Computed values

Ta2VC3 (C2/c) / GGA-PBEsol / average DOS within approximately ±0.4 eV of the Fermi level 0.437 states/eV per atom / total-energy difference E − E(ordered Immm) -1.572 meV atom⁻¹